normal Ga-O bond near the interface of a-HfO2 on a-InGa3Zn2O8, 1.6 Å into the amorphous InGa3Zn2O8 from interface 2, total charge 0, reaction: among the atoms of Ga-O + H2, a step that breaks Ga-O, In-O, In-O, Hf-O, Hf-H and H-H and forms In-H, O-Hf and O-H
functional: HISS + transition-state theory with a kT/h prefactor
remark: one path at one site in one model; a more direct path may be much lower; the products have a lower arrangement; not checked against measurements
zero-point-corrected log10 of the reverse reaction rate in s⁻¹ at 125 °C: 10.4
zero-point-corrected log10 of the reverse reaction rate in s⁻¹ at 400 °C: 11.6

regular silicon-silicon bond near the interface of SiO2 on Si0.5Ge0.5(001) biaxially strained to match silicon, 1.6 Å into the Si0.5Ge0.5 from interface 1, total charge 0, reaction: Si-Si + H2 → Si-H + H-Si
functional: r2SCAN+rVV10 + transition-state theory with a kT/h prefactor
remark: one path at one site in one model; not checked against measurements
zero-point-corrected log10 of the reverse reaction rate in s⁻¹ at 125 °C: -5.1
zero-point-corrected log10 of the reverse reaction rate in s⁻¹ at 400 °C: 2.5

an O vacancy near the interface of SiO2 on Si0.75Ge0.25(001) strained to Si, 0.9 Å into the Si0.75Ge0.25 from interface 1, total charge 0, reaction: Si-Si + HF → Si-F + H-Si
functional: r2SCAN + transition-state theory with a kT/h prefactor
remark: one path at one site in one model; not checked against measurements
zero-point-corrected log10 of the reverse reaction rate in s⁻¹ at 125 °C: -17.4
zero-point-corrected log10 of the reverse reaction rate in s⁻¹ at 400 °C: -4.8

near-interface Ge dangling bond with three Ge back-bonds at GeO2/Ge(001), 1.5 Å into the Ge from interface 2, total charge +1, reaction: Ge-H → bare Ge + H in a nearby bond
functional: HSE06 + transition-state theory with a kT/h prefactor
remark: one path at one site in one model; more than one step, with one saddle converged; the products have a lower arrangement; a carrier stays in the bands, so the reacting atoms have another charge; not checked against measurements
zero-point-corrected log10 of the reverse reaction rate in s⁻¹ at 125 °C: 7.2
zero-point-corrected log10 of the reverse reaction rate in s⁻¹ at 400 °C: 9.8

oxygen vacancy near the a-SiO2/a-InGaZnO4 interface (model 2), 0.5 Å into the amorphous InGaZnO4 from interface 2, total charge +2, reaction: H in the O vacancy + H on a nearby anion → the vacancy + H2
functional: HISS + transition-state theory with a kT/h prefactor
remark: one path at one site in one model; an end point may not be fully relaxed; more than one step, with one saddle converged; the path dips below its end; not checked against measurements
zero-point-corrected log10 of the reverse reaction rate in s⁻¹ at 125 °C: -19.0
zero-point-corrected log10 of the reverse reaction rate in s⁻¹ at 400 °C: -5.7

Si dangling-bond defect of the N_2O≡Si type near the interface of Si2N2O on Si(001), 3.5 Å into the amorphous Si2N2O from interface 1, total charge 0, reaction: Si-H + HF → Si-F + H2
functional: HISS + transition-state theory with a kT/h prefactor
remark: one path at one site in one model; the products have a lower arrangement; not checked against measurements
zero-point-corrected log10 of the reverse reaction rate in s⁻¹ at 125 °C: -12.6
zero-point-corrected log10 of the reverse reaction rate in s⁻¹ at 400 °C: -2.0

single O vacancy in the near-interface region of an amorphous Al2O3/(-201)-oriented β-Ga2O3 structure, 1.1 Å into the β-Ga2O3 from interface 1, total charge +1, reaction: H in the O vacancy → the vacancy + H on a nearby anion
functional: r2SCAN + transition-state theory with a kT/h prefactor
remark: one path at one site in one model; the products have a lower arrangement; not checked against measurements
zero-point-corrected log10 of the reverse reaction rate in s⁻¹ at 125 °C: 10.9
zero-point-corrected log10 of the reverse reaction rate in s⁻¹ at 400 °C: 12.0

an N dangling bond (backed by three Si) near the interface of Si3N4 on Si(111), 5.2 Å into the amorphous Si3N4 from interface 1, total charge 0, reaction: N• + H2 → N-H + H
functional: r2SCAN+rVV10 + transition-state theory with a kT/h prefactor
remark: one path at one site in one model; not checked against measurements
zero-point-corrected log10 of the reverse reaction rate in s⁻¹ at 125 °C: 10.1
zero-point-corrected log10 of the reverse reaction rate in s⁻¹ at 400 °C: 11.5

V_O defect in the interface region of a-Al2O3 on a-InGaZnO4, 2.4 Å into the amorphous InGaZnO4 from interface 1, total charge 0, reaction: the O vacancy + H2 → 2 H on its cations
functional: r2SCAN+rVV10 + transition-state theory with a kT/h prefactor
remark: one path at one site in one model; the H2 is bound to the site; may include a change elsewhere in the stack; not checked against measurements
zero-point-corrected log10 of the reverse reaction rate in s⁻¹ at 125 °C: -6.4
zero-point-corrected log10 of the reverse reaction rate in s⁻¹ at 400 °C: 1.7

a Ge dangling bond (backed by two Ge and one Si) near the interface of SiO2 on relaxed Si0.25Ge0.75(001), 0.5 Å into the Si0.25Ge0.75 from interface 2, total charge +1, reaction: Ge-H + H in a bond of the channel → bare Ge + H2
functional: r2SCAN + transition-state theory with a kT/h prefactor
remark: one path at one site in one model; the same calculation in HSE06 missed its lab check
zero-point-corrected log10 of the reverse reaction rate in s⁻¹ at 125 °C: 2.6
zero-point-corrected log10 of the reverse reaction rate in s⁻¹ at 400 °C: 7.0

an O vacancy near the interface of amorphous HfO2 on amorphous InGaZnO4, 0.5 Å into the amorphous InGaZnO4 from interface 2, total charge 0, reaction: the O vacancy + H2 → 2 H on its cations
functional: HISS + transition-state theory with a kT/h prefactor
remark: one path at one site in one model; the H2 is bound to the site; not checked against measurements
zero-point-corrected log10 of the reverse reaction rate in s⁻¹ at 125 °C: 1.1
zero-point-corrected log10 of the reverse reaction rate in s⁻¹ at 400 °C: 6.1

a C dangling bond (backed by three Si) near the interface of SiO2 on the polar faces of 4H-SiC, 0.8 Å into the 4H-SiC from interface 2, the C face, (000-1), of 4H-SiC against SiO2, total charge +1, reaction: C-H → bare C + H in a nearby bond
functional: HSE06 + transition-state theory with a kT/h prefactor
remark: one path at one site in one model; the bonds that change differ from those named; this method missed its lab check
zero-point-corrected log10 of the reverse reaction rate in s⁻¹ at 125 °C: 1.6
zero-point-corrected log10 of the reverse reaction rate in s⁻¹ at 400 °C: 6.4

Si dangling-bond defect of the N_2O≡Si type near the interface of Si4O5N2 on Si(001), 1.9 Å into the amorphous Si4O5N2 from interface 1, total charge 0, reaction: Si• + NH3 → Si-NH2 + H
functional: r2SCAN + transition-state theory with a kT/h prefactor
remark: one path at one site in one model; the bonds that change differ from those named; the released atom ends up bonded, not free; not checked against measurements
zero-point-corrected log10 of the reverse reaction rate in s⁻¹ at 125 °C: -0.9
zero-point-corrected log10 of the reverse reaction rate in s⁻¹ at 400 °C: 5.0

V_O defect in the interface region of a-Al2O3 on a-In3GaZn2O8, 2.2 Å into the amorphous Al2O3 from interface 1, total charge +1, reaction: H in the O vacancy → the vacancy + H on a nearby anion
functional: r2SCAN + transition-state theory with a kT/h prefactor
remark: one path at one site in one model; an end point may not be fully relaxed; more than one step, with one saddle converged; the products have a lower arrangement; not checked against measurements
zero-point-corrected log10 of the reverse reaction rate in s⁻¹ at 125 °C: -12.9
zero-point-corrected log10 of the reverse reaction rate in s⁻¹ at 400 °C: -2.1

near-interfacial V_O in Si0.75Ge0.25(001)/SiO2/HfO2 (Si0.75Ge0.25 pseudomorphic to Si), 0.7 Å into the amorphous SiO2 from interface 1, the upper (001) face of Si0.75Ge0.25 against SiO2, total charge 0, reaction: Si-Si + H2 → Si-H + H-Si
functional: r2SCAN + transition-state theory with a kT/h prefactor
remark: one path at one site in one model; not checked against measurements
zero-point-corrected log10 of the reverse reaction rate in s⁻¹ at 125 °C: -15.1
zero-point-corrected log10 of the reverse reaction rate in s⁻¹ at 400 °C: -3.4

As dangling bond, one As, one Ga and one In backbond, near the Al2O3/In0.5Ga0.5As(001) interface with As-terminated In0.5Ga0.5As, 1.3 Å into the In0.5Ga0.5As from interface 1, the upper As-terminated (001) face of In0.5Ga0.5As against Al2O3, total charge 0, reaction: As• + H2O → As-OH + H
functional: HISS + transition-state theory with a kT/h prefactor
remark: one path at one site in one model; the released atom ends up bonded, not free; an end point may not be fully relaxed; may include a change elsewhere in the stack; more than one step, with one saddle converged; not checked against measurements
zero-point-corrected log10 of the reverse reaction rate in s⁻¹ at 125 °C: 1.4
zero-point-corrected log10 of the reverse reaction rate in s⁻¹ at 400 °C: 6.3

V_O defect in the interface region of a-HfO2 on a-SiO2, 1.5 Å into the amorphous SiO2 from interface 1, total charge 0, reaction: the O vacancy + H2 → 2 H on its cations
functional: RPBE + transition-state theory with a kT/h prefactor
remark: one path at one site in one model; the H2 is bound to the site; not checked against measurements
zero-point-corrected log10 of the reverse reaction rate in s⁻¹ at 125 °C: 4.1
zero-point-corrected log10 of the reverse reaction rate in s⁻¹ at 400 °C: 7.9

an O vacancy near the interface of amorphous HfO2 on amorphous In3GaZn2O8, 0.8 Å into the amorphous HfO2 from interface 1, total charge +2, reaction: H in the O vacancy + H on a nearby anion → the vacancy + H2
functional: HSE06 + transition-state theory with a kT/h prefactor
remark: one path at one site in one model; may include a change elsewhere in the stack; not checked against measurements
zero-point-corrected log10 of the reverse reaction rate in s⁻¹ at 125 °C: 0.5
zero-point-corrected log10 of the reverse reaction rate in s⁻¹ at 400 °C: 5.8

V_O defect in the interface region of a-Al2O3 on a-InGa3Zn2O8, 6.7 Å into the amorphous InGa3Zn2O8 from interface 2, total charge +2, reaction: H in the O vacancy + H on a nearby anion → the vacancy + H2
functional: HSE06 + transition-state theory with a kT/h prefactor
remark: one path at one site in one model; not checked against measurements
zero-point-corrected log10 of the reverse reaction rate in s⁻¹ at 125 °C: 10.7
zero-point-corrected log10 of the reverse reaction rate in s⁻¹ at 400 °C: 11.9

threefold-coordinated Si atom bonded to two Si and one O, close to the interface of HfO2/SiO2 on Si(001), 0.6 Å into the Si from interface 1, the upper (001) face of Si against SiO2, total charge 0, reaction: Si• + NH3 → Si-NH2 + H
functional: HISS + transition-state theory with a kT/h prefactor
remark: one path at one site in one model; the bonds that change differ from those named; the released atom ends up bonded, not free; may include a change elsewhere in the stack; the products have a lower arrangement; not checked against measurements
zero-point-corrected log10 of the reverse reaction rate in s⁻¹ at 125 °C: 0.6
zero-point-corrected log10 of the reverse reaction rate in s⁻¹ at 400 °C: 5.9

a regular Hf-O bond near the interface of amorphous HfO2 on amorphous InGaZn4O7, 0.9 Å into the amorphous HfO2 from interface 1, total charge 0, reaction: Hf-O + H2 → Hf-H + H-O
functional: RPBE + transition-state theory with a kT/h prefactor
remark: one path at one site in one model; not checked against measurements
zero-point-corrected log10 of the reverse reaction rate in s⁻¹ at 125 °C: 4.0
zero-point-corrected log10 of the reverse reaction rate in s⁻¹ at 400 °C: 7.9

an O vacancy near the interface of amorphous Al2O3 on bixbyite In2O3(001), 1.2 Å into the amorphous Al2O3 from interface 1, total charge 0, reaction: the O vacancy + H2 → 2 H on its cations
functional: r2SCAN+rVV10 + transition-state theory with a kT/h prefactor
remark: one path at one site in one model; an end point may not be fully relaxed; a lower spin state wasn't relaxed; not checked against measurements
zero-point-corrected log10 of the reverse reaction rate in s⁻¹ at 125 °C: 0.6
zero-point-corrected log10 of the reverse reaction rate in s⁻¹ at 400 °C: 5.8

As_2O≡Ga• centre near the interface of Al2O3 on Ga-terminated GaAs(001), 0.5 Å into the GaAs from interface 2, the lower cation-terminated (001) face of GaAs against Al2O3, total charge +1, reaction: Ga-H + H in a bond of the channel → bare Ga + H2
functional: r2SCAN + transition-state theory with a kT/h prefactor
remark: one path at one site in one model; the bonds that change differ from those named; not checked against measurements
zero-point-corrected log10 of the reverse reaction rate in s⁻¹ at 125 °C: -0.2
zero-point-corrected log10 of the reverse reaction rate in s⁻¹ at 400 °C: 5.4

V_O defect in the interface region of a-ZrO2 on a-Al2O3, 0.9 Å into the amorphous Al2O3 from interface 1, total charge +1, reaction: H in the O vacancy → the vacancy + H on a nearby anion
functional: r2SCAN + transition-state theory with a kT/h prefactor
remark: one path at one site in one model; the products have a lower arrangement; not checked against measurements
zero-point-corrected log10 of the reverse reaction rate in s⁻¹ at 125 °C: 9.5
zero-point-corrected log10 of the reverse reaction rate in s⁻¹ at 400 °C: 11.1